First-principles data

Crystal	Symmetry	Case	Method	Remark	Result
bare (0001)-oriented ruthenium surface	-	surface Ru atom (bonded to 9 Ru, and to F of the adsorbate; level with the adsorbate-free surface's top heavy atom; one of 9 alike) beside reacted SF6 (split into F3S (on Ru) and 3 × F (on Ru)), coverage 0.99 per nm²	RPBE ΔSCF on r2SCAN+rVV10 geometries	its lab check passed, but had no case like this; other products may be lower	Ru 3d5/2 core-level binding energy (CLBE, Fermi-level reference, aligned to one measured peak) 279.75 eV; Ru 3d5/2 binding energy shift relative to the substrate peak -0.25 eV
a-InGaO (In:Ga = 3:1)	-	O atom (neighbours Ga at 1.90 Å (which has 3 O), In at 2.14 Å (5 O), In at 2.23 Å (6 O), In at 2.49 Å (6 O); 2.81 Å from the defect) at an O vacancy (charge +1; the missing O was bonded to 2 In and 1 Ga; nearest metals Ga at 2.0 Å, In at 2.3 Å, In at 2.4 Å, Ga at 2.9 Å and In at 3.5 Å)	r2SCAN	not checked against measurements; a learned potential made the glass; it may ionize in a larger cell; this form is never the stable one in HSE06	A$_{iso}$(¹⁷O) -66.9 MHz; ¹⁷O hyperfine coupling A$_{xx}$ (smallest-magnitude principal value) -61.2 MHz; ¹⁷O hyperfine coupling A$_{yy}$ (intermediate-magnitude principal value) -61.5 MHz; principal ¹⁷O HFCC (largest in magnitude) -77.9 MHz
amorphous Si3N4 with 4.3 NH2 and 4.3 NH per nm²	-	bis(ethylcyclopentadienyl)ruthenium adsorbed on a full inhibitor layer of butanoic acid (bound by nPrCOOH + NH2* → C4H7O2* + NH3; 4.3 per nm²), 1.16 nm² cell	rev-vdW-DF2//r2SCAN+rVV10	not checked against measurements; one patch of a glass that a learned potential made; the slab has a lower form	energy change on adsorption of the intact molecule (negative if bound) -0.74 eV
Si0.5Ge0.5(100)-(2×1), with one Cl on each dimer atom versus amorphous SiO2 with 4.1 OH per nm²	-	initial uptake of Ge2H6 with no inhibitor, precursor at 10 Pa	transition-state theory on ωB97M-V//r2SCAN+rVV10 (no better than guessing on published processes)	r2SCAN+rVV10 missed its lab check on sticking probabilities; first steps on ideal surfaces, not a film's selectivity; one patch of a glass that a learned potential made; the limits are for a further step that takes 1 s or no time; the slab has a lower form; this approach missed its lab check on selectivity; uptake on Cl-terminated SiGe may be too low	lower bound on log10 of the ratio of the uptake rate on Cl-terminated SiGe to that on SiO$_2$ at 400 °C -4.2; lower bound on log10 of the ratio of the uptake rate on Cl-terminated SiGe to that on SiO$_2$ at 500 °C -5.3; lower bound on log10 of the ratio of the uptake rate on Cl-terminated SiGe to that on SiO$_2$ at 600 °C -6.2; upper limit at 400 °C of the common logarithm of the rate of uptake on SiGe with Cl termination normalised to that on SiO$_2$ 0.4; upper limit at 500 °C of the common logarithm of the rate of uptake on SiGe with Cl termination normalised to that on SiO$_2$ 0.4; upper limit at 600 °C of the common logarithm of the rate of uptake on SiGe with Cl termination normalised to that on SiO$_2$ 0.4
Ti$_5$Si$_3$	P6$_3$/mcm, #193	copper incorporated on the titanium sublattice ($\mathrm{Cu_{Ti}}$), the lowest of the inequivalent sites	r2SCAN	-	Cu magnetic moment 0.01 Bohr magnetons; V$_{rel}$ -4.5 Å3; nearest Cu–Ti separation 2.56 angstrom; nearest Cu–Si separation 2.60 angstrom
gas-phase dissociative electron attachment e⁻ + VO(OiPr)3 → V(OiPr)3 + O⁻	-	-	B2GP-PLYP-D3(BJ)//ωB97X-D3(BJ)	not checked against measurements	0 K thermochemical limit for the reaction 5.68 eV
aqueous C2H5O7P2³⁻	-	singlet, closed by a hydrogen bond from an acidic OH to another of its oxygens, protonated at alcohol O and phosphoryl O; ligand, in any protonation state: 1-hydroxyethane-1,1-diphosphonate	ωB97M-V/SMD//B3LYP-D4 with 12 explicit outer waters	-	average total IAO charge on the outer-sphere water molecules -0.88 e
isolated Ga⁰–Y⁰ atom pair	-	lowest electronic state found, relative to the separate atoms	scalar-relativistic CCSD(T)	not checked against measurements	two-body interaction energy at 1.5 Å separation 18.79 eV; two-body interaction energy at 1.6 Å separation 12.76 eV; two-body interaction energy at 1.8 Å separation 5.843 eV; two-body interaction energy at 2 Å separation 2.305 eV; two-body interaction energy at 2.2 Å separation 0.548 eV